## GaBPSb [P3m1], -4.5% uniaxial strain along [0001], other dimensions held
HSE06@PBE results
calculated E_g (direct): 1.239 eV

## HfPtSi [F-43m]
GLLB-SC results
calculated E_g (direct): 2.622 eV